Calculated properties

The band of the bend of OH bonded to Hf and Si (mixed with the Si-O stretch of OH bonded to Si; bend of OH bonded to Si; 2 modes per cell) at the reacting site before the step Hf-O-H* + Zr(NMe2)4 → Hf-O-Zr(NMe2)3* + HNMe2 (earlier: HfCl4 binds at O-H and loses Cl as HCl, then H2O replaces the grafted group's Cl with OH, releasing HCl (three times)) on OH-terminated α-cristobalite SiO₂(101) with 4.9 single Si-OH groups per nm² (computational cell 1.6 nm² in area) was studied in rev-vdW-DF2 (remark: such values missed their lab check in r2SCAN+rVV10), where its intensity-weighted mean harmonic frequency equals 981 cm-1.

Within r²SCAN on HSE06 geometries, a nearest-neighbor Mg_Hf–Cuᵢ pair in baddeleyite-type HfO₂ (charge 0, spin 1/2, about C1 symmetry, nucleus: Cu with 4 O at 1.90 to 1.95 Å, 1 Mg at 2.46 Å and 1 Hf at 2.65 Å, part of the defect and with the most spin) is found to have a Voronoi spin population of the atom of 0.592 electrons.

Within r²SCAN with a full core hole, an O atom (neighbours Ga at 1.86 Å (which has 4 O), Ga at 1.92 Å (4 O), Ga at 1.95 Å (5 O)) in amorphous In-Ga oxide (In:Ga = 2:1) (defect-free, quenched sample 1, 1 eV broadening, energy scale calibrated to ZnO's measured peak) (remark: such values missed their lab check; a learned potential made the glass) is found to have an oxygen K-edge photoabsorption onset (defined by σ reaching 0.25 Mb) of 532.93 eV, an O K-edge XAS centroid (528–548 eV) of 538.61 eV and an E_peak of the O K-edge absorption (single peak) of 535.3 eV.

Within LAK on r²SCAN geometries, an O atom (bonded to 1 In, 1 Ga and 1 Zn at 1.86 to 2.17 Å) in a-In–Ga–Zn–O with cation ratio In:Ga:Zn = 1:2:1 (quenched structure 7, no defects) (remark: such values missed their lab check; a learned potential made the glass) is found to have a ¹⁷O NMR quadrupolar coupling parameter C_Q of 4.93 MHz.

the reaction TaBr₅* → TaBr₄* + Br* on Si-terminated TaSi₂(101̄2) precovered with 6.5 Br per nm² (slab area 1.53 × 10⁻¹⁴ cm² per cell) was studied in rev-vdW-DF2 (remark: this method missed its lab check on clean surfaces' barriers; only an estimate, as no saddle converged), where its activation energy from the adsorbed reactant equals 1.44 eV and its ETS − E(gas-phase reactant) equals 0.96 eV.

An In atom (with a share of the trapped electrons; neighbours O at 2.19, 2.23, 2.28, 2.35 and 2.39 Å; nearest metal Zn at 2.67 Å; 1.93 Å from the defect) at an O vacancy holding one H (charge -1; as H on metal; the missing O was bonded to 2 In and 2 Zn; nearest metals Zn at 1.9 Å, In at 1.9 Å, Zn at 2.1 Å, In at 2.4 Å and Zn at 2.7 Å) in amorphous In-Zn oxide (In:Zn = 1:3) was studied in LAK ΔSCF on r²SCAN geometries (remark: not checked against measurements; a learned potential made the glass; it may ionize in a larger cell; metals trap two of the electrons, and in HSE06 such forms are almost never as stable as charge +1; without the cell's charged background, about 0.2 eV higher per unit of positive charge), where its In 3d core-level shift (CLS) from the mean In binding energy in the pristine film equals -0.41 eV.

Within r²SCAN + transition-state theory with a kT/h prefactor, a normal Si-O bond near the interface of (001) monoclinic HfO₂ on amorphous SiO₂ (0.6 Å into the amorphous SiO2 from interface 1, total charge 0, reaction: Si-O + HF → Si-F + H-O) (remark: one path at one site in one model; the bonds that change differ from those named; an end point may not be fully relaxed; the path dips below its end; not checked against measurements) is found to have a log10 k_−1 (k_−1 in s⁻¹, reverse step, ZPE-corrected) at 125 °C of 0.6 and a log10 k_−1 (k_−1 in s⁻¹, reverse step, ZPE-corrected) at 400 °C of 5.9.

A surface Pt atom (bonded to H and 9 Pt, and to B of the adsorbate; 0.1 Å above the adsorbate-free surface's top heavy atom; one of 2 alike) beside reacted B2H6 (split into B2H3 (on Pt) and 3 × H (on Pt)) on bare Pt(111) (coverage 0.94 per nm²) was studied in r²SCAN+rVV10 (remark: other products may be lower), where its d_Pt-H equals 1.86 Å, its d_min(Pt–Pt) equals 2.77 Å, its maximum Pt–Pt bond length equals 2.88 Å and its Pt(surface)-B(adsorbate) bond distance equals 2.09 Å.